crystal & system & theory & remark & E_VBM(SnS2) − E_VBM(polar layer) [eV] & SnS2 VBM with respect to the vacuum level below the polar layer [eV] & CBO (SnS2 CBM minus polar-layer CBM) [eV] & energy of the SnS2 conduction band bottom minus the vacuum energy under the polar layer [eV] \\
\hline
monolayer SnS2 on a polar monolayer of α-In2Se3-type Al2Se3 & 1×1 on 1×1 cells, the polar layer strained to fit, the polar layer's dipole away from SnS2, which lies on its sixfold side & rev-vdW-DF2 & not checked against measurements & -0.427 & -5.054 & -0.459 & -3.550 \\